{"formula": "ordered Cs₀.₅K₀.₅Se₃At", "sg": "R3", "xc": "PET-MAD-S 1.6 (machine-learned potential)", "remark": "without LO-TO splitting", "highest optical phonon frequency at Γ [1/cm]": 273}
{"formula": "Co₄Ni", "sg": "Immm", "case": "under biaxial strain of +1.2% in the (100) plane", "xc": "GGA-PBEsol", "net magnetization [μB per atom]": 1.44}